First-principles data

Q: What does r2SCAN with HSE06 band edges give for the point defect V_{Pb} in Pb4O(BO3)(PO4) in P2_1/c, No. 14 (on the 4e position, fractional coordinates 0.27, 0.51, 0.77) (remark: further charges may be stable)?
A: The ε(0/2-) − E_v is 0.94 eV, the E_c − ε(0/2-) is 2.98 eV, the ε(2-/3-) − E_v is 3.69 eV and the E_c − ε(2-/3-) is 0.22 eV.

Q: What does DD-RSH-CAM give for the point defect Si_{i} in Ba2SiSe4 in P2_1/m, No. 11?
A: The ε(4+/2+) − E_v is 0.46 eV, the E_c − ε(4+/2+) is 3.36 eV, the ε(2+/0) − E_v is 1.86 eV, the E_c − ε(2+/0) is 1.96 eV, the ε(0/1-) − E_v is 2.25 eV and the E_c − ε(0/1-) is 1.57 eV.

Q: What does DFT-HSE06 give for the point defect O_{i} in octalithium plumbate in R-3, No. 148?
A: The ε(1+/0) − E_v is 0.89 eV, the E_c − ε(1+/0) is 3.20 eV, the ε(0/2-) − E_v is 3.21 eV and the E_c − ε(0/2-) is 0.87 eV.

Task: estimate the r2SCAN with HSE06 band edges result for the point defect S_{Zn} in ordered ZnSe0.25S0.75 in P-43m, No. 215.
Answer: ε(2+/1+) − E_v 0.12 eV, E_c − ε(2+/1+) 2.91 eV, ε(1+/0) − E_v 0.70 eV, E_c − ε(1+/0) 2.33 eV, ε(0/1-) − E_v 1.78 eV and E_c − ε(0/1-) 1.25 eV